Simulation summary

When a P_Te center in Sc6OsTe2 [P-62m] (1 out of 6) is calculated with PET-OMat-S (machine-learned potential), the substitutional energy is -0.4 eV. We ran HSE06 on a H_Ge center in hexagonal-diamond Ge (1 out of 48) and found that its substitutional energy is 2.6 eV. We ran LDA on an Al_Ni center in UNi4Zn [F-43m] (1 out of 16) and found that its substitutional energy is 0.1 eV. When a Hg_Ag center (site 1 of 2) in Ag3BiSe4 [I-42m] (1 out of 12) is calculated with optPBE-vdW (remark: doubtful: it includes the strain energy of another functional's geometry), the substitutional energy is -0.2 eV. We ran r2SCAN on Sb substituting for N (site 6 of 8) in YScN2 [Pmm2] (1 in 16) and found that its substitutional energy is 7.7 eV. We ran PBEsol on an Ag_Mg center in BaSr2Mg [C2/m] (1 out of 8) and found that its substitutional energy is -0.2 eV. When a Mn_V center (site 2 of 3) in V7Ir [I4/mmm] (1 out of 28) is calculated with HSE06 (remark: doubtful: it includes the strain energy of another functional's geometry), the substitutional energy is 1.2 eV. When a Ga_Al center in Ni2Cu3Al3 [P-62m] (1 out of 9) is calculated with SevenNet-0 (machine-learned potential), the substitutional energy is 0.5 eV.